| Compound | Space group | Case | Functional | Remark | Result |
|---|---|---|---|---|---|
| Hf2Zr2CN3 | R-3m | O_N center (next to 3 Hf and 3 Zr), on 1 of 12 sublattice sites | WC | - | density of states within about 0.4 eV of the Fermi level 0.280 states/eV per atom |
| CdInAlO4 | Imma | V_Al^{×} center, relative to the pure elements, supercell of 28 atoms | PET-OMat-S+D3(BJ) (machine-learned potential) | - | formation energy 11.32 eV |
| L10 NiZn(110) | - | 9.6 Å thick layer | SevenNet-l3i5 (machine-learned potential) | - | surface energy 1.45 J/m2 |
| sodium hydrosulfide (NaHS) | P2_1/m | (010) surface plane, 9.0 Å thick layer | PET-OMAD-S+D3(BJ) (machine-learned potential) | - | surface energy 0.49 J/m2 |
| InGaSe2 | - | ultrathin sheet | r²SCAN | - | ionization potential 5.60 eV |
| Sn3GeSi2N8 | Pm | - | PBEsol | doubtful | hole mass (harmonic mean over directions) 1.493 m_e |
| Ca4Cl5F3 | P-43m | - | LDA | - | highest zone-centre vibration of the computed cell 309.9 cm⁻¹ |
| Si2GeSn(11-20) | P3m1 | 4.1-Å-thick slab passivated with hydrogen | r²SCAN | - | surface energy relative to the bulk and H2 molecules 0.207 J/m² |